Calculated properties

compound  case  functional  remark  ionization energy [eV]
cadmium dibromide  two-dimensional crystal  PBE+D3(BJ)  -  7.32
Sn2Ge2P2IBr  sheet, +0.75% biaxial strain in its plane  GGA-PBEsol  doubtful  5.31
HfSn₃S₈  two-dimensional crystal  WC  -  6.62
Ge₂SiP₃  two-dimensional crystal, ε_biax = +1.5% in plane  GGA-PBE  -  5.69
tin(II) oxide  two-dimensional crystal  GGA-PBEsol  -  5.45
GeSb2Se4  sheet  GGA-PBE  doubtful  4.85
ordered SnSe₀.₅Te₀.₅  two-dimensional crystal  HSE  -  4.19
ordered GaTe₀.₅Se₀.₅  two-dimensional crystal  r²SCAN  doubtful  5.40
GeSb2Te4  sheet  vdW-DF  -  5.13
Sb4S3SeTe2  sheet, +4% uniaxial strain along a shortest lattice vector  SCAN  doubtful  5.45
indium(II) selenide  two-dimensional crystal, ε_biax = +1% in plane  AM05  -  5.82
SnBiSbTe₄  two-dimensional crystal  HSE06@PBE  -  5.19
ZrSnO₄  two-dimensional crystal  AM05  -  8.03
GeSnSSe3  sheet, on the lattice of TiSnSSe3  r²SCAN  doubtful  5.70
Ge₂CO₂  two-dimensional crystal, ε_biax = -3% in plane  PBE0@PBE  -  8.75
GeSb₂S₄  two-dimensional crystal  GGA-PBE  doubtful  6.07